DFT results

With LDA on r²SCAN+rVV10 geometries, we obtain for a free-standing (001) film of 6 cation layers cut from polar orthorhombic (Pca21) Hf0.5Zr0.5O2 (polar axis c, Hf and Zr in alternate planes, 1×2 cell, with 2 × (OH⁻ added on the positive face and H⁺ added on the negative face), doped with 2 La for Hf and 1 O vacancy per 53 Å² cell, dopants in the outermost cation layer at the polarization's negative face) (remark: the same calculation in r2SCAN+rVV10 missed its lab check; includes a rearrangement of a face with the dopants in the middle) a seg. energy w.r.t. mid-film (negative means favorable) of -0.787 eV per La.